crystal & case & functional & remark & result \\
\hline
adsorbate-free Ge(100) with buckled Ge-Ge dimers in a p(2×2) arrangement & Cl atom (in Cl3Ti; bonded to Ti, and to Ge of the surface) of the adsorbed product of the step TiCl4 → TiCl3* + Cl*, surface coverage 0.78 nm⁻² & r2SCAN ΔSCF on r2SCAN+rVV10 geometries & not checked against measurements; the product may have lower forms & core-level Cl 2p3/2 binding-energy shift (relative to Cl bonded to Ti in gaseous TiCl4) -2.00 eV; initial-state part of the Cl 2p3/2 shift (relative to Cl bonded to Ti in gaseous TiCl4) 0.14 eV; final-state (screening) part of the Cl 2p3/2 shift (relative to Cl bonded to Ti in gaseous TiCl4) -2.14 eV \\
hydroxylated wurtzite-phase ZnO(10$\bar{1}$0) carrying 3.0 terminal and 3.0 bridging OH with 3.0 co-adsorbed H$_2$O per nm² & Cl atom (in ClMoO2; bonded to Mo) of reacted MoO2Cl2 (split into ClHMoO3 (with OH from the slab, with no bond to the surface) and Cl (on Zn)), surface coverage 0.75 nm⁻² & HSE06 ΔSCF on r2SCAN+rVV10 geometries & not checked against measurements; other products may be lower & core-level Cl 2p3/2 binding-energy shift (relative to Cl bonded to Mo in gaseous MoO2Cl2) -1.95 eV \\
bare bixbyite Y2O3(111) & Cl atom (in Cl3Hf; bonded to Hf) of reacted HfCl4 (split into Cl3Hf (on O and Y) and Cl (on Y)), coverage 0.52 per nm² & r2SCAN ΔSCF on r2SCAN+rVV10 geometries & not checked against measurements; other products may be lower & core-level Cl 2p3/2 binding-energy shift (relative to Cl bonded to Hf in gaseous HfCl4) -3.53 eV; initial-state part of the Cl 2p3/2 shift (relative to Cl bonded to Hf in gaseous HfCl4) -2.56 eV; final-state (screening) part of the Cl 2p3/2 shift (relative to Cl bonded to Hf in gaseous HfCl4) -0.97 eV \\
O(2×2)/Ru(0001) surface with hcp-site O at 1/4 ML coverage & Cl atom (in Cl3Si; bonded to Si; Cl-Si 2.02 Å) of the adsorbed product of the step Si2Cl6 → SiCl3* + SiCl3* (SiCl3 = trichlorosilyl), surface coverage 0.99 nm⁻² & r2SCAN ΔSCF on r2SCAN+rVV10 geometries & not checked against measurements; the product may have lower forms & core-level Cl 2p3/2 binding-energy shift (relative to Cl bonded to Si in gaseous Si2Cl6, after adding the adsorbate-free surface's work function) -1.05 eV; initial-state part of the Cl 2p3/2 shift (relative to Cl bonded to Si in gaseous Si2Cl6, after adding the adsorbate-free surface's work function) 0.41 eV; final-state (screening) part of the Cl 2p3/2 shift (relative to Cl bonded to Si in gaseous Si2Cl6, after adding the adsorbate-free surface's work function) -1.46 eV \\